First-principles data

amorphous gallium-zinc oxide (2:1 Ga:Zn), Ga atom (bonded to 4 O; to 5 O without the defect; 2.28 Å from the defect) at an O vacancy (charge 0; the missing O was bonded to 2 Ga and 1 Zn; nearest metals Ga at 1.6 Å, Zn at 1.8 Å, Ga at 2.3 Å, Ga at 2.5 Å and Zn at 3.4 Å) by DFT (r2SCAN) (remark: such values missed their lab check; a learned potential made the glass; the sign means little, as η is near 1) => gallium-71 quadrupolar coupling C_Q 21.4 MHz, ηQ 0.90
niobium trialuminide (I4/mmm, No. 139), Nᵢ, lowest-energy site, N coordinated by 5 Al and 1 Nb, relative to gas-phase N₂ by DFT (r2SCAN) (remark: not checked against measurements) => dissolution energy neglecting zero-point vibrations 0.70 eV, solution energy E_sol including zero-point energy 0.72 eV
bare α-quartz SiO2(0001), closed by siloxane bridges, Cl atom (bonded to Si of the surface) of the adsorbed product of the step HfCl4 → HfCl3* + Cl*, coverage 0.70 per nm² by PBEsol ΔSCF on r²SCAN+rVV10 geometries (remark: its lab check passed, but had no case like this; the product may have lower forms) => BE(Cl 2p3/2) relative to E_vac of the surface prior to adsorption (single-line experimental calibration) 205.60 eV
a single Sn adatom at an A step (with a square microfacet) of Ru(0001) by r²SCAN+rVV10 (remark: this method missed its lab check on metal adatoms; the slab's magnetism may be an artefact) => adatom binding energy at the foot of the step, relative to the free atom (negative if bound) -5.795 eV
2H-MoS₂ (P63/mmc) substitutionally doped with selenium to 3.7×10²⁰ cm⁻³ (1% of the sulfur sites), layered bulk, periodic dopants (q = 0), undoped r2SCAN+rVV10 cell, w/o SOC by r²SCAN on r²SCAN+rVV10 geometries (remark: not checked against measurements) => separation of the K conduction valley above the conduction band edge in the pristine host 0.064 eV, change on doping of the K conduction-band valley energy relative to EC 0.009 eV
B occupying Si sites at the coincidence-lattice interface of B20-structured CoSi(001) against N-terminated TiN(111), 1.15 nm² of interface per solute atom, surface cell ratio 6:15, relative rotation 0°, residual TiN strain 1.5% / -2.4% by DFT (PBEsol) (remark: not checked against measurements; an idealized interface, with no sites tried inside the TiN; the interface was relaxed in a higher electronic state; the solute relaxes over 1 Å off that site) => ΔE_seg for the lowest-energy segregation site, bulk CoSi substitutional reference (negative = attractive) -0.58 eV
Si(100)-(2×1), with one H on each dimer atom, etch step (*Si)2(*SiH)Si• + CF4(g) → (*Si)2(*SiH)SiF + CF3(g) (the dangling bond taking F from CF4), 1.18 nm² cell by r²SCAN+rVV10 (remark: its k-points omit Γ, so the gap may be too wide) => position of the slab's lowest empty electronic level after the step and loss of any gaseous product (vacuum level set to zero) -3.79 eV
cubic boron nitride, (S(N) + Hᵢ) complex, charge 0, C3v symmetry, local vibrational mode: the 2nd highest of 2, a bend or wag of H across its bond to B, 2-fold degenerate by DFT (r2SCAN) => H→D isotope shift of the defect's harmonic vibrational frequency -509.3 cm-1, harmonic H/D frequency ratio with the defect's H replaced by D 1.364
HfSiO₄ in the amorphous state, reaction Si-O + HBr → Si-Br + H-O of one molecule with one Si-O bond, one bond chosen as representative, 1.6 Å long, coordination 4 O at the attacked Si and 2 Si at the leaving O, angle at that O 131° by r²SCAN+rVV10 (remark: a learned potential made the glass; the molecule splits at another bond first; the attacked bond doesn't fully break) => ΔE_ZPE for the reaction (starting from the free gas and the empty glass) 0.15 eV
bare Cu(100), ordered monolayer of the alcohol C8H18O (R-OH → RO* + ½ H2, R = octyl) by BEEF-vdW on rev-vdW-DF2 geometries (remark: this kind of calculation missed its lab check) => molecular areal density of lowest energy per molecule (candidates 3.94, 4.51 and 5.26) 3.94 molecules/nm²
monoclinic arsenic telluride, Cᵢ by hybrid DFT (HSE06) (remark: this charge state isn't settled) => nearest-neighbor C-As distance (charge state -2) 1.94 Å
melt-quenched amorphous InGaZnO₄ (quench rate 270 K/ps), In atom (bonded to 5 O; 3.35 Å from the defect) (the lower in coupling of 2 such) at an O vacancy with one H 4.6 Å away (charge +1; as H on metal; the missing O was bonded to 1 In and 3 Zn; the metals nearest to the vacant site are Zn at 1.9 Å, Zn at 2.3 Å, In at 2.6 Å, Zn at 2.9 Å and Ga at 3.2 Å) by DFT (r2SCAN) (remark: such values missed their lab check, which had only other elements; a learned potential made the glass; includes a lasting rearrangement of the glass) => ¹¹⁵In quadrupolar coupling constant C_Q -157 MHz, ηQ 0.89
F-modified Mo(100) (1.3 F nm⁻² added to the bare surface), recoil ejection of MoF from the surface, MoF incl. shared ligands, outward surface-normal recoil of 7.926 eV (one trajectory), 9 Mo-Mo and 1 F-Mo surface bonds, Mo 1.69 Å below the top atom, 0.79 nm² cell, 0 K by r²SCAN molecular dynamics => potential energy gain after 15.34 fs 1.33 eV, potential energy gain after 31.83 fs 2.78 eV, potential energy gain after 50.34 fs 3.91 eV, potential energy gain after 73.02 fs 4.89 eV, potential energy gain after 99.17 fs 5.59 eV, potential energy gain after 127.81 fs 6.12 eV
amorphous multicomponent oxide with In, Ga and Zn cations in a mole ratio of 1:4:1, O atom (bonded to 2 In, 1 Ga and 1 Zn; 2.78 Å from the defect) at an O vacancy (charge +2; the missing O was bonded to 3 In and 1 Ga; nearest metals In at 2.4 Å, In at 2.5 Å, In at 2.5 Å, Ga at 2.5 Å and Ga at 3.2 Å) by DFT (r2SCAN) (remark: such values missed their lab check; a learned potential made the glass; includes a lasting rearrangement of the glass) => C_Q (e²qQ/h) of ¹⁷O 1.99 MHz, ηQ 0.72
amorphous In-Ga-Zn oxide (In:Ga:Zn = 5:1:6), O atom (neighbours Ga at 1.86 Å (which has 4 O), In at 2.13 Å (4 O), In at 2.19 Å (5 O); 1.49 Å from the defect) at an O vacancy (charge +2; the missing O was bonded to 2 In and 1 Ga; nearest metals Ga at 1.8 Å, In at 2.4 Å, In at 2.6 Å, Zn at 3.2 Å and In at 3.5 Å), 1 eV broadening, energy scale calibrated to ZnO's measured peak by r²SCAN with a full core hole (remark: not checked against measurements; a learned potential made the glass) => absolute height of the 1st of 3 peaks in the oxygen K-edge absorption spectrum 1.19 Mb, X-ray absorption cross-section σ at the 2nd of 3 O K-edge peaks 0.62 Mb, photoabsorption cross-section σ at the 3rd of 3 O K-edge peaks 0.44 Mb
aqueous [Ge(C4H4O5)(OH)3]⁻, trigonal bipyramidal, singlet, ligand bound by 1 alcohol O and 1 carboxyl O, protonated at carboxyl O; ligand, in any protonation state: L-malate by B3LYP-D4/C-PCM with no outer waters => bond length from Ge to the ligand's alcohol O 1.840 Å, germanium–carboxyl oxygen bond length 1.998 Å, d_min(Ge–OH) 1.800 Å, largest Ge–O(hydroxido) bond distance 1.842 Å